Simulation summary

the reaction Mo(PhEt)2* → Mo(PhEt)* + PhEt* on Mo(321) precovered with 9.0 NH per nm², 1.67 nm² cell, PhEt: ethylbenzene
functional: rev-vdW-DF2
remark: this method missed its lab check on clean surfaces' barriers; the saddle has no imaginary mode on a rigid slab; the layer rearranges into a higher form than its reference, and a lower one may exist; the search may have missed a lower arrangement of the layer; getting through the layer probably has a higher barrier; it binds differently on the clean surface
transition-state energy relative to that on the clean surface, both referenced to the gas phase: 4.83 eV

the reaction Ru(acac)3* + H* → Ru(acac)2* + Hacac* on Al-terminated RuAl(100) precovered with 11.2 H per nm², 1.61 nm² cell, Hacac: acetylacetone (enol), acac: acetylacetonate
functional: RPBE//rev-vdW-DF2
remark: the barrier may be far too high, as the path may not begin at the reactant's lowest pose; a lower path, on which other bonds change too, may exist; the clean surface's value is doubtful; only an estimate, as no saddle converged; the clean surface's cell may differ in width; it binds differently on the clean surface
transition-state energy relative to that on the clean surface, both referenced to the gas phase: 1.46 eV

reaction Ni(dmap)2* → Ni(dmap)* + dmap* on Ni/Si-terminated NiSi(111) precovered with 2.6 H per nm², 1.54 nm² cell, dmap: 1-dimethylamino-2-propoxide
functional: optB88-vdW//rev-vdW-DF2
remark: the same calculation in rev-vdW-DF2 missed its lab check on clean surfaces' barriers; the clean surface was searched harder than the layer
transition-state energy relative to that on the clean surface, both referenced to the gas phase: 0.78 eV

the reaction RhCl(PF3)2* → RhCl(PF3)* + PF3* on Rh(111) precovered with 23.5 B per nm², 1.57 nm² cell
functional: r2SCAN+rVV10//rev-vdW-DF2
remark: the same calculation in rev-vdW-DF2 missed its lab check on clean surfaces' barriers; the layer has a lower arrangement that the search missed; the barrier may be far too high, as the path may not begin at the reactant's lowest pose; the surface itself rearranges; the search may have missed a lower arrangement of the layer; the slab's lower magnetic state isn't used; the clean surface's value is doubtful
transition-state energy relative to that on the clean surface, both referenced to the gas phase: 0.60 eV

splitting of surface-bound (CH3)2NNH2 into surface-bound CH3N(CH2)NH2 and one H adatom on Ru(0001) with C6H5C2H5 preadsorbed at an areal density of 1.3 nm⁻², 1.59 nm² cell, PhEt: ethylbenzene
functional: r2SCAN+rVV10//rev-vdW-DF2
remark: the same calculation in rev-vdW-DF2 missed its lab check on clean surfaces' barriers; the clean surface's cell may differ in width
transition-state energy relative to that on the clean surface, both referenced to the gas phase: 0.59 eV

reaction Ir(acac)(CO)2* + O* → Ir(CH3C(O)CC(CH3)O)(CO)2* + OH* on Ir(211) precovered with 7.7 O per nm², 1.82 nm² cell, acac: acetylacetonate
functional: RPBE//rev-vdW-DF2
transition-state energy relative to that on the clean surface, both referenced to the gas phase: 2.63 eV

Si2H6* dissociation to 2 SiH3* on Mo3Si(110) (Si-terminated) with a preadsorbed PF3 coverage of 3.7 nm⁻², 1.35 nm² cell
functional: r2SCAN+rVV10//rev-vdW-DF2
remark: the same calculation in rev-vdW-DF2 missed its lab check on clean surfaces' barriers; the layer rearranges into a higher form than its reference, and a lower one may exist; the saddle is mainly another motion than the bond's breaking; the clean surface's value is doubtful
transition-state energy relative to that on the clean surface, both referenced to the gas phase: 0.84 eV

the reaction SiH3Cl* → SiH3* + Cl* on Si-terminated TaSi2(10-12) precovered with 6.5 I per nm², 1.53 nm² cell
functional: RPBE//rev-vdW-DF2
remark: the barrier may be far too high, as the path may not begin at the reactant's lowest pose; the surface itself rearranges; the search may have missed a lower arrangement of the layer; it binds differently on the clean surface
transition-state energy relative to that on the clean surface, both referenced to the gas phase: 2.81 eV